We ran DFT-HSE06 on the InS(0001) surface (R3m) (terminated by S over In, from the bulk band edges) and found that its IP is 6.28 eV.
When the (102) surface of Ag4Cu3F10 (I4/mmm) (ending in CuF2 over AgF, AgF, CuF2 and AgF) is calculated with DFT-r2SCAN, the average surface stress (fxx + fyy)/2 (positive in tension) is 0.5 N/m.
We ran r²SCAN+rVV10 on the Bi3SbS6(001) surface (P2_1/m) (terminated by S over Bi, from the bulk band edges) and found that its electron affinity is 4.32 eV.
When the monoclinic BaBiO3(20-1) surface (C2/m) (terminated by half a plane of Bi over O, from the bulk band edges) is calculated with DFT-r2SCAN, the electron affinity is 3.05 eV.
We ran r²SCAN with HSE06 band edges on iron substituting for gallium in Ga2GeO5 (Cmcm) (remark: further charges may be stable) and found that its unpaired-spin count for q = +2 is 3, its unpaired-spin count for q = +1 is 4, its unpaired-spin count for q = 0 is 5 and its unpaired-spin count for q = -1 is 4.
When an antimony interstitial in valentinite (Sb2O3) is calculated with r²SCAN with HSE06 band edges, the zero-phonon line for hole capture in charge state -1 is 1.70 eV, the lattice relaxation energy for hole capture by the -1 charge state is 1.11 eV, the peak emission energy Eem for hole capture at charge -1 (if radiative) is 0.59 eV and the PL band width W(300 K) for hole capture by the -1 state is 0.58 eV.
We ran DFT-r2SCAN on the HfS2(100) surface (Fd-3m) (terminated by HfS2 over HfS2) and found that its surface formation energy is 0.60 J m⁻².
When the (012) surface of SbAsSe3 (P21/m) (ending in half a plane of Se over As) is calculated with r²SCAN+rVV10, the vertical relaxation of surface selenium (negative towards the centre of the slab) is 0.17 Å.
We ran DFT-HSE06 on the (11-20) surface of CaIn2SnO6 (R3) (ending in O over O and O, from the bulk band edges) and found that its electron affinity is 4.71 eV.
When the vacancy–vacancy complex (Va(Ge)–Va(O)) in tetragonal GeO2 is calculated with DFT-HSE06 (remark: v_Ge–v_O(+2) can rearrange into a lower defect; the host may rearrange around v_Ge–v_O(+2); a lower state of v_Ge–v_O(+2) may be missing; v_Ge–v_O can rearrange into a lower defect), the magnetic moment (q = +2) is 2 μB.
When Ti on Ta's site in Sr2YTaO6 (P21/c) is calculated with DFT-HSE06, the (-/+) level relative to the valence band maximum is 1.22 eV, the (-/+) level's depth below the conduction band minimum is 4.26 eV, the (2-/-) level relative to the valence band maximum is 5.06 eV and the (2-/-) level's depth below the conduction band minimum is 0.41 eV.
When a random alloy of Ti0.641Zr0.359S2 (P-3m1) is calculated with r²SCAN+rVV10, the formation energy is -1.60 eV atom⁻¹.
We ran r²SCAN with HSE06 band edges on a vacant indium site in AuInS (P2_1/c) (at the chemical potential limit most favorable to the defect) and found that its defect formation energy ΔHD,q (q = +1, EF = EV) is 3.28 eV, its defect formation energy ΔHD,q (q = 0, EF = EV) is 3.58 eV and its defect formation energy ΔHD,q (q = -1, EF = EV) is 4.52 eV.
When the Ca5P3F(0001) surface (P6_3/mcm) (terminated by half a plane of Ca2F over Ca3P3, from the bulk band edges) is calculated with DFT-r2SCAN, the IP is 2.08 eV.
We ran DFT-HSE06 on the fluorine–fluorine complex (F(i)–F(i)) in bixbyite In2O3 (Ia-3) (remark: F_i–F_i(+1) can rearrange into a lower defect; F_i–F_i can rearrange into a lower defect; shallow levels aren't counted) and found that its most positive stable charge state is 1 e.
We ran r²SCAN+rVV10 on a self-trapped electron in AgCd2AlTe4 (I-42m) (remark: no self-trapped carrier was found) and found that its stabilisation energy of the self-trapped state is 0.00 eV.